Calculated properties

| Formula | System | Theory | Remark | Result |
|---|---|---|---|---|
| F at the coincidence interface of Cu(001) with TiN(001) | one solute atom per 0.83 nm², matched at 13:9 surface cells, rotated by 33.7°, TiN strained by 1.5% and 1.5% | r2SCAN | not checked against measurements; an idealized interface, with no sites tried inside the TiN | free-surface segregation energy from a substitutional site in bulk Cu (negative if bound) (solute on the TiN fracture surface) -3.86 eV |
| Pd at the Σ19 (331)[1-10] symmetric tilt grain boundary in fcc Cu | one solute atom per 1.11 nm² | r2SCAN | not checked against measurements | free-surface segregation energy from a substitutional site in bulk Cu (negative if bound) (solute at its most stable site on either fracture surface) -0.13 eV |
| Se at the coincidence interface between Cu(111) and bcc Ta(110) | solute coverage 1 atom per 0.78 nm², 14:10 coincidence cell, 10.2° rotation, Ta strained 3.1% and -2.7% | r2SCAN | not checked against measurements; an idealized interface, with no sites tried inside the Ta; the conductor would break within itself first | free-surface segregation energy from a substitutional site in bulk Cu (negative if bound) (solute on the Cu fracture surface) -2.34 eV |
| Be solute at the CSL-matched Cu(111)‖Ru(0001) interface | solute coverage 1 atom per 0.72 nm², 13:12 coincidence cell, 16.1° rotation, Ru strained -2.7% and -2.7% | r2SCAN | not checked against measurements; an idealized interface, with no sites tried inside the Ru; the conductor would break within itself first | free-surface segregation energy from a substitutional site in bulk Cu (negative if bound) (solute on the Cu fracture surface) 0.01 eV |